Computed values

Formula	Space group	Case	Method	Remark	Result
Ru(0001), with a quarter layer of O in hcp hollows (2×2)	-	surface Ru atom (bonded to H and 9 Ru, and to C of the adsorbate; 1.2 Å below the adsorbate-free surface's top heavy atom) beside intact adsorbed (benzene)(1,3-cyclohexadiene)ruthenium, coverage 0.99 per nm²	RPBE ΔSCF on r²SCAN+rVV10 geometries	its lab check passed, but had no case like this	core-level Ru 3d5/2 binding energy (from the Fermi level, calibrated to one measured line) 279.62 eV; core-level Ru 3d5/2 binding-energy shift (relative to the substrate's own line) -0.38 eV
w-Zn0.67Mg0.33O with Li at 8.33% of the metal sites and charge-balancing vacancies at 4.17% of the O sites	-	stress-free, one quasi-random Zn28Mg16Li4O46 cell, single domain	r²SCAN	not checked against measurements	elastic constant C11 177 GPa; elastic constant C12 101 GPa; elastic constant C13 89 GPa; elastic constant C33 163 GPa; elastic constant C44 40 GPa
dissociative electron capture by gaseous LaO(OH) to form the LaO⁻ anion and neutral OH	-	-	ωB97M-V//ωB97X-D3(BJ)	not checked against measurements	thermochemical threshold energy at 0 K 3.82 eV
amorphous Al2O3 with 7.2 OH per nm²	-	reaction Mo(CO)6 → Mo(CO)5* + CO at a full inhibitor layer of HCOOH (bound by HCOOH + OH* → CHO2* + H2O; 4.5 per nm²), less one molecule per cell,, 1.11 nm² cell, gas at 10 Pa	transition-state theory on rev-vdW-DF2//r²SCAN+rVV10	not checked against measurements; one patch of a glass that a learned potential made; the slab has a lower form; with estimated vibrations	log10 of the rate constant of the reaction from the adsorbed state in s⁻¹ (250 °C) -1.6
the reaction Nb(cyclo[CCHCHCHCH])(CO)4* → Nb(CO)4* + cyclo[CCHCHCHCH]* on Si-terminated NbSi2(10-12)	-	-	r²SCAN+rVV10//rev-vdW-DF2	the same calculation in rev-vdW-DF2 missed its lab check; the surface itself rearranges	activation barrier from the adsorbed reactant 1.16 eV
Σ11 (332)[1-10] symmetric tilt grain boundary in CsCl-type RhAl	-	-	RPBE	not checked against measurements	grain boundary energy 1.316 J/m²
Cu	Fm-3m	substrate-free layer, 1.77 nm thick, parallel to the (110) plane, 14 atomic layers	PBEsol on rescaled r²SCAN geometries	-	density of states at the Fermi level 0.296 states/(eV atom)
zinc-blende InP	F-43m	Ag on In's site, charge -2, no free-carrier scattering	r²SCAN + T-matrix and Boltzmann transport	this method missed its lab check on dopants that give free carriers; the defect's scattering is probably a little low; the change in the bonds probably reaches beyond the atoms calculated	lattice thermal conductivity at 300 K (1e17 defects/cm³) 64.0 W/(m K); lattice thermal conductivity at 300 K (1e18 defects/cm³) 62.6 W/(m K); lattice thermal conductivity at 300 K (1e19 defects/cm³) 52.9 W/(m K); lattice thermal conductivity at 300 K (1e20 defects/cm³) 30.5 W/(m K); lattice thermal conductivity at 300 K (1e21 defects/cm³) 14.5 W/(m K)
electron-impact ion-pair formation from gas-phase Ni(CO) giving CO⁺ + Ni⁻	-	-	ωB97M-V//ωB97X-D3(BJ)	not checked against measurements; unsure, as CCSD(T) disagrees; the double hybrid and the other functionals disagree	thermochemical threshold energy at 0 K 14.44 eV
GaAs	F-43m	in tension along [210], other stresses relaxed	r²SCAN	-	distance between the Ga-As neighbours that the load stretches most (at 27.5% tensile strain) 2.759 Å; distance between the Ga-As neighbours that the load stretches most (at 30% tensile strain) 2.781 Å
the gas-phase reaction SiEt(NMe2)3 → Si(NMe2)3 + Et	-	-	a collision-limit estimate on ωB97M(2)//PBE0-D3(BJ)	not checked against measurements	log10 of an upper bound on the high-pressure rate constant in s⁻¹ (200 °C) -20.5; log10 of an upper bound on the high-pressure rate constant in s⁻¹ (300 °C) -13.4; log10 of an upper bound on the high-pressure rate constant in s⁻¹ (400 °C) -8.3
a-In-Ga-O (cation ratio In:Ga = 1:2)	-	O atom (bonded to 3 Ga at 1.84 to 2.08 Å), defect-free, quenched sample 2	r²SCAN with semicore states	such values missed their lab check; a learned potential made the glass	quadrupole coupling C_Q of ¹⁷O 5.66 MHz